Calculated properties

At the r2SCAN+rVV10 level, a (11-20)-oriented surface of hexagonal CsVCl3 (10.8 Å thick) (remark: not the ground state) shows a largest spin moment on one atom of 2.622 μB. At the HSE06 level, cubic Fe12Co3Ni (Pm-3m) shows a density of states within about 0.4 eV of the Fermi level of 0.314 states/eV per atom, a spin polarisation near the Fermi level of -45.99 % and a largest spin moment on one atom of 3.070 μB. According to PBEsol, the (100) surface of In3Se2 (Fdd2) (9.1 Å film) has a density of states within about 0.2 eV of the Fermi level of 0.369 states/eV per atom. According to r²SCAN, a (0001)-oriented surface of rhombohedral Sc4Co2Au (R-3m) (14.2 Å thick) has a mean distance to the nearest neighbour of 2.684 Å, a distance between the film's outermost nuclei of 12.80 Å and a shortest distance between two atoms of 2.607 Å. At the r²SCAN level, a (100)-oriented surface of tetragonal Ti2Pd2Ag (P4/mbm) (3.7 Å thick) shows a surface energy of 1.7 J/m². According to N12, neutral antisite Ga on the Sb sublattice in tetragonal In2GaAsSb2 (I-4m2) (30-atom simulation cell, with respect to the elemental phases) (remark: doubtful: it includes the strain energy of another functional's geometry) has a defect formation energy of 1.4 eV. According to HSE06+D3, monoclinic Ga6Te5Se (Cm) has a volume of 30 Å³ per atom. At the r2SCAN+D3(BJ)-ATM level, In substituting for V in HfV2O7 (Pa-3) (1 in 8) shows a net spin moment of the cell of 2 μB and a largest spin moment on one atom of 0.535 μB.